Calculated properties

With CCSD(T)//ωB97X-D3(BJ), we obtain for the gas-phase ion-pair formation e⁻ + RhMe → Rh⁺ + CH3⁻ + e⁻ (remark: not checked against measurements; a ground state's spin is unsure; an atom's spin-orbit lowering may be too small) a 0 K thermochemical limit for the reaction of 9.75 eV. Calculations on the dissociative attachment of a free electron to TaFCl$_{3}$ (gas phase, products TaFCl$_{2}$⁻ and Cl) with r2SCAN-D4//ωB97X-D3(BJ) (remark: not checked against measurements) yield a 0 K thermochemical limit for the reaction of 3.33 eV. With PBE0-D3(BJ)//ωB97X-D3(BJ), we obtain for the gas-phase electron-impact dissociative ionization e + TaCl$_{4}$(OAc) → TaCl$_{4}$⁺ + OAc + 2e (remark: not checked against measurements) a 0 K thermochemical limit for the reaction of 11.26 eV. Calculations on the gas-phase dissociative ionization e⁻ + AlMe(NH2)2 → Al(NH2)2⁺ + CH3 + 2 e⁻ with CCSD(T)//ωB97X-D3(BJ) (remark: not checked against measurements) yield a 0 K thermochemical limit for the reaction of 10.28 eV. Calculations on NI⁺ formation from gas-phase NI$_{2}$ (e⁻ + NI$_{2}$ → NI⁺ + I + 2e⁻) with PBE0-D3(BJ)//ωB97X-D3(BJ) (remark: not checked against measurements) yield a 0 K thermochemical limit for the reaction of 11.21 eV. With r2SCAN-D4//ωB97X-D3(BJ), we obtain for the gas-phase ion-pair formation e⁻ + AlMe2(OAc) → AlMe2⁺ + OAc⁻ + e⁻ (remark: not checked against measurements) a 0 K thermochemical limit for the reaction of 9.00 eV. Calculations on the gas-phase electron-impact dissociative ionization MnI(CO) + e⁻ → CO⁺ + MnI + 2e⁻ with ωB97M-V//ωB97X-D3(BJ) (remark: not checked against measurements; unsure, as CCSD(T) disagrees) yield a 0 K thermochemical limit for the reaction of 14.86 eV. Calculations on the gas-phase dissociative ionization e⁻ + TiCl3(OH) → TiCl2(OH)⁺ + Cl + 2 e⁻ with PBE0-D3(BJ)//ωB97X-D3(BJ) (remark: not checked against measurements) yield a 0 K thermochemical limit for the reaction of 12.37 eV.